Crystal; Symmetry; Case; Theory; Result
Y2ScRh3Ni3In3; Imm2; -; SG4; volume 17 Å³/atom
Mg6AgGa2; P-62m; -; PBEsol; lowest optical phonon at the zone centre (negative if imaginary) 57.30 cm⁻¹
Pd3Rh; Pm-3m; -; PBEsol; "density of states within about 0.2 eV of the Fermi level 1.832 states/eV per atom; Drude plasma energy (mean over directions) 7.508 eV; resistivity times mean free path, ρλ (mean over directions) 4.128 10⁻¹⁶ Ω m²"
La4SnSe3; I4/mmm; -0.8% [100] uniaxial strain; HISS; calculated band gap 0.0 eV
SrAl2Te4; I422; -; PBEsol; calculated smallest direct gap 1.520 eV
HfBe2; P6/mmm; -; vdW-DF3-opt2; volume 13 Å³/atom
ScSeF; C2/m; constrained to the InSeF lattice; rVV10; calculated smallest direct gap 2.235 eV
Ga2AlBP4; R3m; ε_biax = -2.25% in the (11-20) plane, all other strains zero; HSE06; calculated smallest direct gap 1.627 eV